SiC (F-43m), in compression along [100], other stresses relaxed | r2SCAN meta-GGA (remark: on a k-mesh that may miss the band edges) | computed band-gap energy at 10% strain in compression 0.41 eV | computed band-gap energy at 12% strain in compression 0.18 eV | computed band-gap energy at 14% strain in compression 0.00 eV | computed band-gap energy at 16% strain in compression 0.00 eV | computed band-gap energy at 18% strain in compression 0.00 eV | computed band-gap energy at 20% strain in compression 0.00 eV
BN (P63mc), wurtzite structure, in shear on (0001) along [1-100], other stresses relaxed | HSE06 on r²SCAN geometries (remark: past the first instability in r2SCAN; on a coarse k-mesh that may miss the band edges) | band gap at the r2SCAN maximum stress 4.04 eV
ZnTe (F-43m), in shear on (111) along [-1-12], other stresses relaxed | r2SCAN meta-GGA (remark: on a k-mesh that may miss the band edges) | computed bandgap under a shear strain of 17.5% 1.00 eV | computed bandgap under a shear strain of 21% 0.72 eV | computed bandgap under a shear strain of 24.5% 0.45 eV | computed bandgap under a shear strain of 28% 0.22 eV | computed bandgap under a shear strain of 31.5% 0.00 eV | computed bandgap under a shear strain of 33.2% 0.00 eV
AlAs (F-43m), in uniaxial strain normal to (110), lateral lattice held | HSE06 on r²SCAN geometries (remark: on a coarse k-mesh that may miss the band edges) | band gap at the r2SCAN maximum stress 0.67 eV
TiO2 (P42/mnm), rutile-type structure, in shear on (010) along [001], other stresses relaxed | r2SCAN meta-GGA (remark: on a k-mesh that may miss the band edges; past the first instability in r2SCAN) | computed bandgap under a shear strain of 3.5% 2.20 eV | computed bandgap under a shear strain of 7% 2.16 eV | computed bandgap under a shear strain of 10.5% 2.11 eV | computed bandgap under a shear strain of 14% 2.05 eV | computed bandgap under a shear strain of 17.5% 2.00 eV | computed bandgap under a shear strain of 21% 1.93 eV